Crystal & Space group & System & Theory & Result \\
\hline
MoTa$_{3}$S$_{6}$ & P6$_{3}$22 & - & r2SCAN+D4 & largest atomic moment 0.64 μB; magnetisation 0.00 T; size of the spin polarisation at Fermi level 0.00 %; lead of parallel spins over the best other order -9 meV per magnetic atom \\
GaNaCs$_{2}$As$_{2}$ & Ibam & - & HSE06+D3 & calculated least direct gap 2.06 eV; calculated band gap with spin-orbit coupling 1.88 eV; density 4.85 g/cm³; energy above competing phases -77 meV/atom \\
ZnSmAsO & R$\bar{3}$m & - & HSE06 & volume 18.5 Å³/atom \\
Bi$_{2}$Co$_{2}$VSc & I$\bar{4}$2d & (110) face, nonmagnetic calculation & r²SCAN & surface energy 1.43 J/m2 \\